{"compound": "LaTiBi₃(100)", "space_group": "Pbcm", "method": "r2SCAN+rVV10", "work function Φ [eV]": 4.19}